Relaxed structures from a DFT study of Sb on As's site at the perfect screw dislocation in GaAs (F-43m)

They can include metastable forms and reference structures, such as a clean host or a free molecule. Learned potentials proposed many of the starting structures, and made any amorphous part.

The defect in the dipole's cell (As287Ga288Sb, charge -2), relaxed in r2SCAN:
576
Lattice="21.2493 -19.6576 2.0034 20.655 19.6576 -2.0062 0 0 16.0337" pbc="T T T"
Ga 30.108 10.269 -0.955
As 13.841 9.328 -0.755
Ga 13.827 6.868 -0.691
As 27.777 9.483 -0.741
As 25.464 6.187 -0.556
Ga 16.151 10.169 -0.601
Ga 23.123 10.266 -0.56
As 16.153 12.628 -0.563
Ga 25.439 13.578 -0.575
As 18.502 6.115 -0.513
Ga 20.81 6.961 -0.488
As 20.809 9.418 -0.528
As 23.12 12.723 -0.497
Ga 18.462 13.473 -0.47
Ga 18.51 3.656 -0.372
As 18.443 15.928 -0.322
Ga 20.746 16.783 -0.288
Ga 40.742 0.398 0.028
As 20.676 19.233 -0.03
Ga 5.858 0.463 0.13
As 25.697 -3.654 0.385
Ga 14.082 -2.929 0.381
Ga 29.878 0.643 0.385
As 5.709 2.908 0.386
Ga 35.998 3.634 0.44
Ga 28.012 -2.808 0.466
As 33.695 2.773 0.625
Ga 8.046 3.638 0.603
As 8.02 6.124 0.733
As 30.403 -6.958 0.835
Ga 11.806 -6.198 0.788
As 11.806 -3.785 0.775
Ga 31.284 6.975 0.918
Ga 10.337 6.914 1.042
As 10.337 9.383 0.973
As 31.291 9.428 0.996
As 9.465 -6.938 1.145
Ga 32.718 -6.178 1.204
As 28.932 6.288 1.239
Ga 12.667 10.154 1.205
As 32.704 -3.7 1.299
As 12.685 2.717 1.299
Ga 28.935 3.874 1.33
Ga 26.607 10.285 1.307
As 15.002 6.06 1.359
As 17.319 9.365 1.42
As 24.289 9.451 1.429
As 26.608 12.738 1.383
Ga 14.982 13.442 1.427
Ga 14.98 3.587 1.495
As 21.982 6.151 1.524
Ga 17.313 6.903 1.466
Ga 24.292 6.998 1.454
Ga 19.63 10.21 1.476
As 19.625 12.667 1.528
Ga 21.935 13.514 1.53
As 4.776 -3.624 1.608
Ga 35.032 -2.933 1.578
Ga 7.097 -2.731 1.567
As 26.656 2.913 1.588
As 19.694 2.844 1.669
Ga 21.994 3.695 1.662
As 21.905 15.966 1.688
As 10.551 -0.686 1.866
As 34.916 -0.484 1.921
Ga 12.771 0.254 1.88
Ga 26.569 0.441 1.909
As 17.475 -0.461 1.998
As 24.311 -0.396 1.986
Ga 2.307 0.431 2.001
Ga 19.763 0.394 1.953
Ga 37.234 0.374 2.013
As 7.021 -0.302 2.139
As 20.016 -16.808 2.295
Ga 22.324 -15.959 2.31
As 22.193 -3.693 2.284
Ga 17.553 -2.908 2.272
Ga 24.49 -2.835 2.321
As 22.291 -13.503 2.446
As 19.922 -6.988 2.441
Ga 22.229 -6.145 2.444
As 15.258 -3.75 2.397
As 37.178 2.816 2.392
Ga 4.557 3.717 2.406
Ga 17.635 -12.734 2.495
Ga 24.607 -12.67 2.517
As 17.623 -10.28 2.546
As 24.598 -10.209 2.546
Ga 19.936 -9.442 2.493
Ga 15.274 -6.196 2.543
As 15.319 -13.566 2.598
As 26.911 -6.906 2.601
As 29.264 -3.625 2.605
Ga 26.911 -9.365 2.676
As 9.18 2.967 2.745
Ga 12.965 -9.454 2.765
As 12.961 -7.011 2.777
Ga 29.242 -6.1 2.777
Ga 32.479 3.66 2.763
As 32.476 6.12 2.849
Ga 10.642 -2.855 2.858
Ga 29.992 0.643 2.953
As 11.523 6.094 3.119
Ga 30.108 10.253 3.06
As 33.925 -7.052 3.2
Ga 8.278 -6.09 3.22
Ga 11.517 3.62 3.195
Ga 31.56 -2.916 3.349
Ga 9.175 0.582 3.31
As 30.125 3.045 3.281
Ga 13.837 6.899 3.321
Ga 27.766 7.032 3.297
As 13.834 9.363 3.259
As 27.775 9.478 3.289
As 8.308 -3.643 3.43
Ga 16.15 10.18 3.406
Ga 23.115 10.251 3.449
As 16.146 12.638 3.445
Ga 25.421 13.55 3.424
As 18.493 6.101 3.495
As 25.457 6.191 3.455
Ga 20.803 6.949 3.518
As 20.802 9.406 3.479
As 23.107 12.704 3.51
Ga 18.456 13.478 3.539
As 36.222 -3.759 3.565
As 16.197 2.787 3.563
Ga 18.502 3.641 3.637
Ga 25.474 3.737 3.572
Ga 38.524 -2.909 3.698
Ga 3.556 -2.833 3.657
As 23.172 2.889 3.686
As 18.428 15.934 3.688
Ga 20.731 16.787 3.723
As 27.886 -0.328 3.885
As 13.927 -0.507 4.017
As 38.465 -0.456 3.951
As 3.389 -0.395 3.999
As 20.936 -0.427 3.986
Ga 16.239 0.342 3.954
Ga 23.206 0.44 3.967
Ga 40.756 0.4 3.999
As 20.629 19.236 3.994
Ga 5.668 0.426 4.075
Ga 33.896 0.377 4.055
As 23.494 -16.775 4.288
Ga 18.836 -16 4.331
As 18.735 -3.73 4.289
Ga 21.029 -2.875 4.258
As 31.658 -0.562 4.301
Ga 18.759 -6.181 4.441
As 25.689 -3.636 4.385
Ga 14.083 -2.934 4.404
Ga 27.99 -2.766 4.443
As 5.716 2.9 4.404
As 18.806 -13.543 4.476
As 25.77 -13.482 4.527
Ga 21.12 -12.7 4.457
As 21.109 -10.243 4.497
Ga 23.424 -9.402 4.531
As 16.453 -7.023 4.529
As 23.413 -6.943 4.47
Ga 35.99 3.635 4.46
Ga 14.148 -12.749 4.65
Ga 16.459 -9.473 4.569
Ga 25.726 -6.096 4.558
Ga 28.088 -12.669 4.69
As 14.144 -10.301 4.72
As 28.079 -10.21 4.699
As 33.682 2.789 4.655
Ga 8.009 3.829 4.678
As 30.412 -6.973 4.844
Ga 11.778 -6.195 4.823
As 11.788 -3.752 4.803
As 7.987 6.255 4.756
Ga 30.406 -9.433 4.924
Ga 31.279 6.95 4.924
As 10.34 9.405 4.983
As 31.289 9.404 5.004
Ga 10.337 6.942 5.054
As 9.45 -6.953 5.16
Ga 32.763 -6.301 5.19
Ga 12.666 10.172 5.24
As 32.805 -3.881 5.268
As 12.702 2.72 5.341
As 28.953 6.183 5.255
Ga 26.599 10.302 5.317
Ga 28.943 3.724 5.371
As 15.007 6.057 5.365
As 17.32 9.366 5.425
As 24.288 9.452 5.44
As 26.598 12.749 5.394
Ga 14.982 13.441 5.447
Ga 7.052 -2.825 5.525
Ga 15.009 3.586 5.515
As 21.979 6.156 5.533
Ga 17.318 6.904 5.476
Ga 24.288 6.996 5.467
Ga 19.633 10.21 5.483
As 19.627 12.667 5.533
Ga 21.938 13.516 5.537
As 4.733 -3.658 5.608
Ga 35.075 -2.957 5.585
As 26.633 2.929 5.592
As 19.701 2.845 5.674
Ga 22.001 3.702 5.668
As 21.905 15.97 5.692
Ga 8.977 0.596 5.801
As 35.136 -0.506 5.93
Ga 19.768 0.394 5.942
Ga 26.717 0.487 5.861
As 17.496 -0.472 5.959
As 24.423 -0.379 5.977
Ga 2.265 0.436 6.044
Ga 37.381 0.376 6.017
As 6.784 -0.406 6.064
Ga 12.831 0.296 6.07
As 20.015 -16.81 6.298
Ga 22.321 -15.963 6.308
As 22.21 -3.685 6.297
Ga 17.568 -2.916 6.273
Ga 24.508 -2.822 6.335
As 22.292 -13.507 6.45
As 15.277 -3.772 6.393
As 37.197 2.81 6.393
Ga 4.537 3.73 6.39
Ga 17.635 -12.736 6.506
Ga 24.605 -12.666 6.522
Ga 19.941 -9.441 6.503
As 19.932 -6.987 6.453
Ga 15.285 -6.22 6.542
Ga 22.241 -6.14 6.453
As 15.319 -13.567 6.617
As 17.628 -10.282 6.558
As 24.592 -10.209 6.55
As 26.9 -6.925 6.599
As 29.223 -3.652 6.58
Ga 26.909 -9.383 6.67
As 9.148 2.911 6.696
Ga 12.971 -9.495 6.761
As 12.977 -7.056 6.763
Ga 29.221 -6.112 6.772
Ga 32.43 3.649 6.798
Ga 10.619 -3.015 6.876
As 31.641 -0.582 6.896
As 32.459 6.111 6.865
As 10.684 -0.582 7.087
As 11.506 6.093 7.125
Ga 30.109 10.247 7.065
Ga 8.273 -6.103 7.232
Ga 31.561 -3.011 7.15
Ga 11.48 3.624 7.194
As 33.916 -7.03 7.256
As 30.115 2.889 7.342
Ga 13.836 6.877 7.326
Ga 27.767 7.037 7.267
As 13.844 9.333 7.259
As 27.775 9.48 7.279
As 8.271 -3.651 7.429
Ga 16.154 10.172 7.415
Ga 25.431 13.568 7.442
As 18.507 6.118 7.506
As 25.463 6.188 7.461
Ga 20.815 6.963 7.53
As 20.809 9.419 7.491
Ga 23.122 10.264 7.459
As 16.154 12.63 7.454
As 23.115 12.72 7.521
Ga 18.462 13.471 7.547
As 36.219 -3.763 7.599
As 16.237 2.806 7.58
Ga 18.532 3.663 7.646
Ga 25.478 3.733 7.606
Ga 38.518 -2.912 7.72
Ga 3.555 -2.827 7.667
As 23.174 2.891 7.691
As 18.438 15.925 7.695
Ga 20.739 16.78 7.732
Ga 33.802 0.331 7.854
Ga 23.231 0.439 7.937
As 14.172 -0.515 8.006
As 38.455 -0.464 8.014
As 3.437 -0.383 8.009
As 20.947 -0.423 7.976
As 27.769 -0.387 7.952
Ga 16.413 0.367 7.951
Ga 40.734 0.399 8.043
As 20.653 19.229 7.993
Ga 5.728 0.474 8.12
As 23.476 -16.768 8.301
Ga 18.843 -15.993 8.339
As 18.737 -3.73 8.298
Ga 21.031 -2.872 8.264
Ga 29.973 0.57 8.29
Ga 18.761 -6.183 8.448
As 25.696 -3.655 8.398
Ga 14.126 -2.958 8.4
As 5.684 2.925 8.402
As 18.812 -13.541 8.484
As 25.763 -13.469 8.537
Ga 21.124 -12.7 8.464
As 21.112 -10.245 8.507
Ga 23.424 -9.405 8.542
As 16.453 -7.027 8.541
As 23.412 -6.949 8.482
Ga 28.007 -2.808 8.476
Ga 35.981 3.605 8.457
Ga 16.454 -9.48 8.579
Ga 25.725 -6.11 8.566
As 33.67 2.734 8.63
Ga 7.989 3.758 8.644
Ga 14.136 -12.755 8.667
Ga 28.067 -12.614 8.731
As 14.135 -10.3 8.741
As 28.073 -10.167 8.721
As 7.991 6.21 8.745
As 30.405 -6.946 8.845
Ga 11.818 -6.282 8.815
As 11.856 -3.867 8.764
Ga 30.411 -9.412 8.935
Ga 31.285 6.969 8.938
As 10.335 9.404 8.987
As 31.293 9.424 9.019
Ga 10.328 6.942 9.063
As 9.464 -6.959 9.162
Ga 32.716 -6.156 9.201
As 28.938 6.266 9.247
Ga 12.669 10.165 9.213
As 32.708 -3.673 9.286
As 12.728 2.783 9.322
Ga 28.948 3.845 9.327
Ga 26.617 10.299 9.326
As 15.017 6.086 9.378
As 17.324 9.376 9.438
As 24.298 9.462 9.447
As 26.621 12.756 9.399
Ga 14.981 13.448 9.443
Ga 15.031 3.624 9.519
As 21.991 6.159 9.542
Ga 17.328 6.918 9.485
Ga 24.3 7.007 9.472
Ga 19.636 10.217 9.495
As 19.627 12.672 9.547
As 4.743 -3.633 9.618
Ga 35.039 -2.927 9.594
Ga 7.052 -2.762 9.557
As 26.661 2.91 9.6
Ga 21.937 13.516 9.55
As 10.698 -0.56 9.674
As 19.714 2.85 9.686
Ga 22.01 3.703 9.679
As 21.904 15.968 9.707
As 34.91 -0.481 9.907
Ga 12.947 0.358 9.887
Ga 26.607 0.439 9.916
As 17.535 -0.46 10.001
As 24.339 -0.394 9.999
Ga 2.27 0.437 10.032
Ga 19.81 0.4 9.964
Ga 37.233 0.372 10.018
As 6.91 -0.326 10.071
As 20.009 -16.809 10.313
Ga 22.314 -15.957 10.325
As 22.201 -3.693 10.304
Ga 17.578 -2.91 10.286
Ga 24.498 -2.835 10.34
As 15.284 -3.765 10.414
As 37.171 2.811 10.412
Ga 4.537 3.725 10.424
As 22.287 -13.501 10.463
Ga 17.629 -12.748 10.514
Ga 24.6 -12.664 10.535
Ga 19.938 -9.449 10.512
As 19.927 -6.993 10.462
Ga 22.235 -6.147 10.462
As 15.312 -13.59 10.621
As 17.624 -10.291 10.567
As 24.594 -10.204 10.563
As 26.909 -6.902 10.618
Ga 15.29 -6.212 10.554
As 29.265 -3.632 10.614
Ga 26.906 -9.357 10.693
Ga 10.633 -2.884 10.693
As 9.173 3.064 10.7
Ga 12.971 -9.47 10.789
As 12.979 -7.027 10.807
Ga 29.241 -6.102 10.794
Ga 32.474 3.646 10.774
Ga 30.024 0.62 10.866
As 32.476 6.111 10.866
Ga 9.014 0.654 10.958
As 11.521 6.119 11.13
Ga 30.114 10.28 11.075
As 33.925 -7.043 11.199
Ga 8.296 -6.072 11.231
Ga 11.534 3.652 11.224
Ga 31.57 -2.932 11.338
As 30.127 3.014 11.281
Ga 13.84 6.916 11.339
Ga 27.778 7.031 11.305
As 13.834 9.379 11.273
As 27.785 9.485 11.302
As 8.318 -3.606 11.409
Ga 16.152 10.189 11.424
Ga 25.432 13.562 11.445
As 18.507 6.115 11.513
As 25.466 6.196 11.471
Ga 20.814 6.96 11.535
As 20.81 9.416 11.498
Ga 23.122 10.26 11.467
As 16.146 12.647 11.462
As 23.117 12.713 11.528
As 36.221 -3.753 11.585
As 16.229 2.813 11.581
Ga 25.483 3.74 11.584
Ga 18.457 13.484 11.558
Ga 38.525 -2.908 11.717
Ga 3.554 -2.831 11.683
As 23.181 2.892 11.704
Ga 18.529 3.658 11.653
As 18.432 15.939 11.708
Ga 20.737 16.79 11.746
As 27.924 -0.331 11.894
Ga 16.316 0.37 11.937
As 14.034 -0.493 11.964
As 38.467 -0.457 11.961
As 3.386 -0.393 12.009
As 20.951 -0.422 12.01
Ga 23.225 0.441 11.982
Ga 40.757 0.399 12.026
As 20.649 19.239 12.018
Ga 5.661 0.43 12.096
Ga 33.923 0.375 12.051
As 31.686 -0.575 12.197
As 23.478 -16.771 12.308
As 18.739 -3.727 12.311
Ga 21.034 -2.872 12.277
Ga 18.83 -16.002 12.351
As 25.694 -3.639 12.407
Ga 14.085 -2.929 12.391
As 5.718 2.904 12.403
As 18.804 -13.546 12.497
As 25.762 -13.475 12.546
Ga 21.119 -12.702 12.478
As 21.109 -10.245 12.519
As 23.412 -6.944 12.492
Ga 18.762 -6.18 12.458
Ga 27.997 -2.771 12.454
Ga 35.985 3.633 12.483
Ga 16.459 -9.473 12.587
Ga 23.423 -9.403 12.553
As 16.456 -7.023 12.551
Ga 25.726 -6.1 12.58
Ga 14.146 -12.753 12.671
Ga 28.071 -12.639 12.722
As 14.146 -10.302 12.747
As 28.071 -10.19 12.723
As 11.761 -3.645 12.749
As 33.678 2.784 12.671
Ga 8.014 3.825 12.698
Ga 11.776 -6.115 12.805
As 7.988 6.254 12.766
Ga 30.404 -9.429 12.945
As 30.41 -6.972 12.863
Ga 31.281 6.959 12.937
As 10.339 9.405 13.002
As 31.288 9.419 13.019
Ga 10.338 6.941 13.079
As 9.462 -6.917 13.178
Ga 32.769 -6.314 13.197
As 32.811 -3.902 13.266
As 12.73 2.746 13.318
As 28.959 6.178 13.264
Ga 12.665 10.174 13.261
Ga 26.609 10.318 13.331
Ga 9.098 0.47 13.449
Ga 28.948 3.714 13.382
As 15.017 6.078 13.378
As 17.325 9.378 13.441
As 26.617 12.768 13.411
Ga 15.017 3.612 13.523
Ga 17.325 6.918 13.491
Ga 24.294 7.002 13.483
As 24.297 9.459 13.456
Ga 19.637 10.219 13.5
As 19.633 12.676 13.55
Ga 14.98 13.442 13.466
As 4.755 -3.649 13.621
Ga 35.074 -2.95 13.607
Ga 7.072 -2.795 13.554
As 26.636 2.93 13.608
As 21.984 6.159 13.55
Ga 21.946 13.524 13.555
As 19.703 2.849 13.696
Ga 22.003 3.704 13.685
As 21.925 15.978 13.71
As 35.156 -0.494 13.945
Ga 12.804 0.281 13.906
Ga 26.733 0.489 13.867
As 17.479 -0.459 13.986
As 6.875 -0.377 14.02
As 24.431 -0.378 13.997
Ga 19.758 0.397 13.96
Ga 37.398 0.376 14.028
Ga 2.297 0.431 14.078
As 20.011 -16.812 14.319
Ga 22.316 -15.966 14.334
As 22.209 -3.682 14.318
Ga 17.549 -2.906 14.282
As 15.255 -3.752 14.407
Ga 24.51 -2.821 14.355
As 37.201 2.812 14.412
Ga 4.552 3.712 14.407
As 22.289 -13.51 14.472
Ga 17.633 -12.734 14.526
Ga 24.603 -12.674 14.548
Ga 19.94 -9.438 14.523
As 19.929 -6.983 14.474
Ga 22.239 -6.138 14.473
As 15.317 -13.567 14.638
As 17.626 -10.278 14.579
As 24.587 -10.219 14.573
As 26.886 -6.943 14.626
Ga 15.274 -6.199 14.553
As 29.204 -3.69 14.603
As 9.164 2.799 14.627
Ga 26.903 -9.397 14.704
Ga 12.96 -9.452 14.768
As 12.956 -7.001 14.763
Ga 29.204 -6.14 14.795
Ga 32.43 3.652 14.824
Ga 10.653 -2.813 14.88
Sb 31.61 -0.57 14.915
As 10.747 -0.401 14.901
As 32.457 6.117 14.88
As 11.506 6.061 15.134
Ga 31.555 -3.142 15.178
Ga 11.465 3.574 15.184
As 33.914 -7.029 15.276
Ga 8.288 -6.043 15.255
Ga 27.769 7.038 15.279
As 30.101 2.924 15.387
As 8.317 -3.588 15.452
As 36.217 -3.761 15.618
As 16.216 2.799 15.594
Ga 25.476 3.732 15.624
Ga 38.518 -2.908 15.739
Ga 3.583 -2.824 15.691
As 23.171 2.89 15.71
Ga 33.885 0.383 15.908
As 14.078 -0.499 15.992
As 38.457 -0.46 16.036
As 3.525 -0.379 16.024
As 20.925 -0.42 15.999
As 27.733 -0.385 15.99
Ga 16.331 0.348 15.974
Ga 23.217 0.439 15.952
As 23.485 -16.773 16.32
As 18.718 -3.72 16.313
Ga 21.016 -2.869 16.279
Ga 18.844 -15.99 16.359
As 18.814 -13.537 16.503
Ga 21.125 -12.699 16.484
As 21.111 -10.244 16.525
As 23.41 -6.949 16.502
Ga 18.748 -6.173 16.464
As 25.773 -13.484 16.558
Ga 16.448 -9.464 16.595
Ga 23.424 -9.406 16.562
As 16.438 -7.011 16.557
Ga 25.722 -6.109 16.588
Ga 14.132 -12.737 16.679
As 14.125 -10.277 16.747
As 28.078 -10.196 16.749
Ga 28.086 -12.652 16.765
Ga 30.411 -9.424 16.96
